a Si dangling bond (backed by three N) near the interface of Si3N4 on the polar faces of Al0.25Ga0.75N, 1.0 Å into the amorphous Si3N4 from interface 2, the N face, (000-1), of Al0.25Ga0.75N against Si3N4, total charge +1, reaction: Si-H + H on an anion → bare Si + H2 by HSE06 hybrid DFT (remark: one path at one site in one model; the bonds that change differ from those named; not checked against measurements) -> EIS relative to isolated DB⁰ + H₂(g) + h⁺ at the Al₀.₂₅Ga₀.₇₅N VBM -4.55 eV, ETS relative to isolated DB⁰ + H₂(g) + h⁺ at the Al₀.₂₅Ga₀.₇₅N VBM -2.69 eV